DFT results

gas-phase dissociative electron attachment e⁻ + SnCl3(NMe2) → SnCl3 + NMe2⁻
functional: PBE0-D3(BJ)//ωB97X-D3(BJ)
remark: not checked against measurements
reaction threshold energy from thermochemistry at 0 K: 1.93 eV

dissociative electron capture by gaseous Mo(O)HCl to give MoHCl + O⁻
functional: ωB97M-V//ωB97X-D3(BJ)
remark: not checked against measurements; unsure, as CCSD(T) disagrees
reaction threshold energy from thermochemistry at 0 K: 5.05 eV

the gas-phase ion-pair formation e⁻ + MoCp2(OH)2 → MoCp2(OH)⁺ + OH⁻ + e⁻
functional: r2SCAN-D4//ωB97X-D3(BJ)
remark: not checked against measurements
reaction threshold energy from thermochemistry at 0 K: 7.04 eV

gas-phase ion-pair formation e⁻ + Si(NMe2)2(OiPr) → Si(NMe2)2⁺ + OiPr⁻ + e⁻
functional: r2SCAN-D4//ωB97X-D3(BJ)
remark: not checked against measurements
reaction threshold energy from thermochemistry at 0 K: 8.60 eV

O atom elimination from ReO₃(NH₂) upon gas-phase electron capture to leave the ReO₂(NH₂)⁻ anion
functional: ωB97M-V//ωB97X-D3(BJ)
remark: not checked against measurements
reaction threshold energy from thermochemistry at 0 K: 3.97 eV

the gas-phase dissociative electron attachment e⁻ + SiH2(NSi2H6) → SiH2 + NSi2H6⁻
functional: B2GP-PLYP-D3(BJ)//ωB97X-D3(BJ)
remark: not checked against measurements
reaction threshold energy from thermochemistry at 0 K: 0.92 eV

gas-phase electron-impact dissociative ionization Ru(allyl) + e⁻ → allyl⁺ + Ru + 2e⁻
functional: B2GP-PLYP-D3(BJ)//ωB97X-D3(BJ)
remark: not checked against measurements; an atom's spin-orbit lowering may be too small
reaction threshold energy from thermochemistry at 0 K: 10.85 eV

gas-phase dissociative ionization e⁻ + ZnF(acac) → ZnF⁺ + acac + 2 e⁻, acac: acetylacetonato
functional: r2SCAN-D4//ωB97X-D3(BJ)
remark: not checked against measurements
reaction threshold energy from thermochemistry at 0 K: 13.66 eV

the gas-phase dissociative ionization e⁻ + Fe(CO)5 → Fe(CO)4 + CO⁺ + 2 e⁻
functional: ωB97M-V//ωB97X-D3(BJ)
remark: the double hybrid and the other functionals disagree; a ground state's spin is unsure
reaction threshold energy from thermochemistry at 0 K: 15.55 eV

gas-phase dissociative electron attachment e⁻ + Cu(acac)(CNMe) → Cu(CNMe)⁻ (as loosely held pieces) + acac, CNMe: methyl isocyanide, acac: acetylacetonato
functional: B2GP-PLYP-D3(BJ)//ωB97X-D3(BJ)
remark: not checked against measurements
reaction threshold energy from thermochemistry at 0 K: 3.92 eV

gas-phase dissociative ionization e⁻ + SiI(OMe)2 → SiI(OMe)⁺ + OCH3 + 2 e⁻
functional: PBE0-D3(BJ)//ωB97X-D3(BJ)
remark: not checked against measurements
reaction threshold energy from thermochemistry at 0 K: 11.45 eV

gas-phase dissociative ionization e⁻ + SiMe(OMe) → SiMe⁺ + OCH3 + 2 e⁻
functional: ωB97M-V//ωB97X-D3(BJ)
remark: not checked against measurements
reaction threshold energy from thermochemistry at 0 K: 11.53 eV

gas-phase dissociative electron attachment e⁻ + AlMe2Et → AlMe2⁻ + C2H5
functional: B2GP-PLYP-D3(BJ)//ωB97X-D3(BJ)
remark: not checked against measurements
reaction threshold energy from thermochemistry at 0 K: 2.40 eV

the gas-phase dissociative ionization e⁻ + GeCl(NH2)3 → GeCl(NH2)2 + NH2⁺ + 2 e⁻
functional: PBE0-D3(BJ)//ωB97X-D3(BJ)
remark: not checked against measurements
reaction threshold energy from thermochemistry at 0 K: 14.66 eV

gas-phase ion-pair formation e⁻ + Nb(NtBu)(NEt2)3 → Nb(NtBu)(NEt2)2⁻ + NEt2⁺ (rearranged) + e⁻
functional: r2SCAN-D4//ωB97X-D3(BJ)
remark: not checked against measurements
reaction threshold energy from thermochemistry at 0 K: 8.25 eV

gas-phase dissociative electron attachment e⁻ + Nb(vinyl)F4 → Nb(vinyl)F3 + F⁻
functional: ωB97M-V//ωB97X-D3(BJ)
remark: not checked against measurements
reaction threshold energy from thermochemistry at 0 K: 1.93 eV

gas-phase dissociative ionization e⁻ + AlH2(NMe2) → AlH2⁺ + NMe2 + 2 e⁻
functional: B2GP-PLYP-D3(BJ)//ωB97X-D3(BJ)
remark: not checked against measurements
reaction threshold energy from thermochemistry at 0 K: 11.14 eV

gas-phase ion-pair formation e⁻ + GeCl2(OiPr) → GeCl(OiPr)⁺ + Cl⁻ + e⁻
functional: r2SCAN-D4//ωB97X-D3(BJ)
remark: not checked against measurements
reaction threshold energy from thermochemistry at 0 K: 7.63 eV

dissociative electron capture by gaseous IrF(NH₂) to give Ir(NH₂) + F⁻
functional: B2GP-PLYP-D3(BJ)//ωB97X-D3(BJ)
remark: not checked against measurements; a ground state's spin is unsure; spin-contaminated
reaction threshold energy from thermochemistry at 0 K: 1.27 eV

gas-phase SH⁺ formation via e⁻ + SiCl₃(SH) → SiCl₃ + SH⁺ + 2e⁻
functional: CCSD(T)//ωB97X-D3(BJ)
remark: not checked against measurements
reaction threshold energy from thermochemistry at 0 K: 14.17 eV

gas-phase dissociative ionization e⁻ + Ta(O)Me3 → Ta(O)Me2 + CH3⁺ + 2 e⁻
functional: B2GP-PLYP-D3(BJ)//ωB97X-D3(BJ)
remark: not checked against measurements
reaction threshold energy from thermochemistry at 0 K: 13.26 eV

gas-phase dissociative ionization e⁻ + Rh(thd)(CO)2 → Rh(thd)(CO) + CO⁺ + 2 e⁻, thd: 2,2,6,6-tetramethyl-3,5-heptanedionato
functional: PBE0-D3(BJ)//ωB97X-D3(BJ)
remark: not checked against measurements
reaction threshold energy from thermochemistry at 0 K: 16.29 eV

the gas-phase dissociative ionization e⁻ + Et2O → CH3CH2OCH2⁺ + CH3 + 2 e⁻, parent molecule: diethyl ether
functional: r2SCAN-D4//ωB97X-D3(BJ)
reaction threshold energy from thermochemistry at 0 K: 10.28 eV

gas-phase dissociative ionization e⁻ + InMe(NMe3) → In(NMe3)⁺ + CH3 + 2 e⁻
functional: PBE0-D3(BJ)//ωB97X-D3(BJ)
remark: not checked against measurements
reaction threshold energy from thermochemistry at 0 K: 6.97 eV